Crystal  Space group  Case  Theory  Remark  Binding energy to the dislocation (positive = attractive) at a Fermi level 0.97 eV above the VBM [eV]  Binding energy to the dislocation (positive = attractive) at a Fermi level 1.89 eV above the VBM [eV]
SiC  P6₃mc, No. 186  substitutional N on the Si site at a pure-edge threading dislocation (b = a), 4H polytype, Burgers vector 1/3⟨11-20⟩, line along [0001], glide plane (1-100), lowest core structure found, one defect per 10.1 Å of line  HSE06 on r2SCAN geometries  the same calculation in r2SCAN missed its lab check in Si; may not be converged with the cell's size; a better reconstructed core would probably bind less  5.71  5.67